formula	symmetry	system	functional	minimum F-Cu distance [Å]	displacement of F from the ideal lattice site [Å]
Cu	Fm$\bar{3}$m, #225	Ni_Cu–F_Cu defect pair, 108-site supercell, 4.33 Å apart, on lattice sites 4.37 Å apart, sharing 1 host neighbour	r2SCAN	2.24	0.40